1. CuBiMo2O8 in P1, neutral Bi-on-Mo antisite (5-fold site), 36-atom cell, from the pure elements: HSE06 hybrid DFT formation energy 3.63 eV
2. HfNb2Si2C5 in #8: r2SCAN meta-GGA electronic DOS in a window of about ±0.4 eV centered on the Fermi energy 0.315 states/eV per atom
3. HfZr4Ag in #123: DFT-LDA electronic DOS in a window of about ±0.2 eV centered on the Fermi energy 1.142 states/eV per atom
4. MoAl in Fd-3m: DFT-LDA calculated band gap 0.00 eV
5. ZnHgSe2 in Cm: r2SCAN meta-GGA mean atomic volume 25.9 Å³ per atom
6. RbTlIn2I4 in #10, cadmium on the thallium site, 1 out of 4: HSE06 hybrid DFT (remark: doubtful: it includes the strain energy of another functional's geometry) substitution energy 1.62 eV
7. (001) KAu3Sn3 surface in #59, 9.3 Å thick: DFT-LDA surface energy 0.84 J m-2
8. FePt4Pd, film with its surfaces parallel to the (101) planes, thickness of about 11 Å, with substitution of the outermost Pt by Co: HSE12s magnetization M 1.19 μB per atom